Calculated properties

amorphous InGaZnO$_{4}$ (a-InGaZnO$_{4}$), O atom (of a hydroxyl; neighbours Ga at 1.89 Å (which has 4 O), In at 2.25 Å (6 O); H at 0.984 Å; 0.98 Å from the defect) at interstitial H (charge -1; as a hydroxyl; nearest metals Ga at 2.5 Å, In at 2.7 Å, In at 2.9 Å, In at 2.9 Å and Zn at 3.0 Å) | LAK ΔSCF on r2SCAN geometries (remark: a learned potential made the glass; it may ionize in a larger cell; metals trap two of the electrons, and in HSE06 such forms are almost never as stable as charge +1; includes a lasting rearrangement of the glass; without the cell's charged background, about 0.2 eV higher per unit of positive charge) | O 1s core-level shift (CLS) from the mean O binding energy in the pristine film: 1.25 eV